DFT results

HISS predicts that a (V_O + 2F) defect near the interface of Al2O3 with the Ge(001) substrate (0.4 Å into the amorphous Al2O3 from interface 1, the upper (001) face of germanium against Al2O3) (remark: one site in one model; not checked against measurements) has a ΔE_rxn for passivation (ref. molecular F2, EF at Ge midgap, neg. = exothermic) of -7.53 eV and a passivation reaction energy (negative if exothermic) from 2 HF, releasing H2 (Fermi level at mid-gap of Ge) of -1.45 eV.
HSE06+D3(BJ) gives an N vacancy with added F near the interface of h-BN on monolayer WSe2 (1.9 Å into the h-BN from interface 1) (remark: one site in one model; includes a wider rearrangement of the stack; its depth differs with its charge; not checked against measurements) a ΔE_rxn for passivation against F2 molecules at a mid-gap EF of monolayer WSe2 (negative exothermic) of -4.46 eV and a passivation reaction energy (negative if exothermic) from HF, releasing 1/2 H2 (Fermi level at mid-gap of monolayer WSe2) of -1.55 eV.
HISS gives an N-vacancy–2F complex near the interface of a SiO2 overlayer on GaN(1-100) (at a depth of 0.5 Å in the GaN from interface 1) (remark: one site in one model; the defect moves or rebonds away from this site; includes a wider rearrangement of the stack; not checked against measurements) a defect passivation energy with a reservoir of F2 molecules and a mid-gap Fermi level in GaN (negative for an exothermic reaction) of -8.53 eV and a passivation reaction energy (negative if exothermic) from 2 HF, releasing H2 (Fermi level at mid-gap of GaN) of -2.45 eV.
HSE predicts that the oxygen-vacancy–fluorine complex near the interface of m-HfO2(001) grown on a-SiO2 (2.5 Å from interface 1 in m-HfO2) (remark: one site in one model; not checked against measurements) has a passivation reaction energy (negative if exothermic) exchanging atoms with F2 molecules (Fermi level at mid-gap of monoclinic HfO2) of -5.08 eV and a passivation reaction energy (negative if exothermic) from HF, releasing 1/2 H2 (Fermi level at mid-gap of monoclinic HfO2) of -2.17 eV.
r²SCAN gives defect complex of Sn_Ga and F near the interface of amorphous HfO2 on amorphous InGaZnO4 (depth in a-InGaZnO4 = 2.9 Å, relative to interface 1) (remark: one site in one model; its depth differs with its charge; not checked against measurements) a passivation energy with respect to molecular F2 for EF at midgap of amorphous InGaZnO4 (exothermic < 0) of -2.32 eV and a passivation energy relative to HF less 1/2 H2, EF at midgap of amorphous InGaZnO4 (negative if exothermic) of 0.49 eV.
HSE gives an O vacancy with added 2 F near the interface of amorphous SiO2 on β-Ga2O3(-201) (1.0 Å into the β-Ga2O3 from interface 1) (remark: one site in one model; not checked against measurements) a passivation reaction energy (negative if exothermic) exchanging atoms with F2 molecules (Fermi level at mid-gap of β-Ga2O3) of -7.12 eV and a passivation reaction energy (negative if exothermic) from 2 HF, releasing H2 (Fermi level at mid-gap of β-Ga2O3) of -1.31 eV.
r²SCAN predicts that defect complex of N_O and F near the interface of amorphous Al2O3 on amorphous InGaZnO4 (depth in a-InGaZnO4 = 0.2 Å, relative to interface 1) (remark: one site in one model; includes a wider rearrangement of the stack; its depth differs with its charge; not checked against measurements) has a passivation energy with respect to molecular F2 for EF at midgap of amorphous InGaZnO4 (exothermic < 0) of -3.52 eV and a passivation energy relative to HF less 1/2 H2, EF at midgap of amorphous InGaZnO4 (negative if exothermic) of -0.70 eV.
HISS predicts that an O vacancy with added F near the interface of HfSiO4 on Si(001) (0.4 Å into the amorphous HfSiO4 from interface 1, the upper (001) face of Si against HfSiO4) (remark: one site in one model; not checked against measurements) has a ΔE_rxn for passivation (ref. molecular F2, EF at Si midgap, neg. = exothermic) of -4.91 eV and an E(products) − E(reactants) for passivation by HF yielding 1/2 H2, with εF at silicon midgap of -1.86 eV.
HSE predicts that an N vacancy with added F near the interface of Si3N4 on the polar faces of GaN (interface 1 (Si3N4 on Ga-polar GaN(0001)), 1.4 Å into the GaN) (remark: one site in one model; not checked against measurements) has a defect passivation energy with a reservoir of F2 molecules and a mid-gap Fermi level in GaN (negative for an exothermic reaction) of -4.15 eV and a passivation reaction energy (negative if exothermic) from HF, releasing 1/2 H2, Fermi level at mid-gap of GaN of -1.25 eV.
HISS predicts that an In dangling bond (backed by two As and two O) with added F near the interface of Al2O3 on In-terminated InAs(001) (1.0 Å into the InAs from interface 1, its upper cation-terminated (001) face against Al2O3) (remark: one site in one model; the site was built around H, so may be tight; a lower structure may be missing; the passivant also bonds to other atoms; not checked against measurements) has a defect passivation energy with a reservoir of F2 molecules and a mid-gap Fermi level in InAs (negative for an exothermic reaction) of -2.73 eV and a passivation reaction energy (negative if exothermic) from HF, releasing 1/2 H2, Fermi level at mid-gap of InAs of 0.31 eV.
HSE predicts that a Si dangling bond (backed by two Si and one Ge) with added F near the interface of HfO2/SiO2 on Si0.5Ge0.5(001) strained to Si (0.6 Å into the Si0.5Ge0.5 from interface 4, the lower (001) face of Si0.5Ge0.5 against SiO2) (remark: one site in one model; the site was built around H, so may be tight; a lower structure may be missing; not checked against measurements) has a defect passivation energy with a reservoir of F2 molecules and a mid-gap Fermi level in Si0.5Ge0.5 (negative for an exothermic reaction) of -4.49 eV and a passivation reaction energy (negative if exothermic) from HF, releasing 1/2 H2, Fermi level at mid-gap of Si0.5Ge0.5 of -1.58 eV.
HSE predicts that a Si dangling bond (backed by two Si and one Ge) with added F near the interface of nitrided SiO2 on Si0.75Ge0.25(110) strained to Si (at a depth of 1.0 Å in the Si0.75Ge0.25 from interface 2) (remark: one site in one model; the site was built around H, so may be tight; a lower structure may be missing; not checked against measurements) has a defect passivation energy with a reservoir of F2 molecules and a mid-gap Fermi level in Si0.75Ge0.25 (negative for an exothermic reaction) of -4.82 eV and a passivation reaction energy (negative if exothermic) from HF, releasing 1/2 H2, Fermi level at mid-gap of Si0.75Ge0.25 of -1.92 eV.